{"compound": "Zn2HfSiO6", "space_group": "R3", "method": "SevenNet-l3i5+D3(BJ) (machine-learned potential)", "remark": "without LO-TO splitting", "ω_max(Γ) [cm⁻¹]": 772}